Computed values

Calculations on K on Ga's site in beta-Ga2O3 [C2/m] (on the Ga site with 6 O neighbours at a mean 2.00 Å, net spin 1 μB at charge -1 and 0 μB at charge -2) with DD-r²SCAN (remark: one charge is never the lowest (negative U)) yield a transition level above valence band (-1/-2) of 2.39 eV and a transition level below conduction band (-1/-2) of 3.16 eV.
With DD-r²SCAN, we obtain for a defect pair of Hf-site Ba and O-site F (Ba_Hf–F_O) in monoclinic hafnium oxide [#14] (O site with Hf coordination number 3 and average bond distance 2.08 Å, supercell moment 1 μB for charge +2, 0 μB for charge +1) (remark: the host itself traps this carrier about as well) a transition level above valence band (+2/+1) of 0.99 eV and a transition level below conduction band (+2/+1) of 5.59 eV.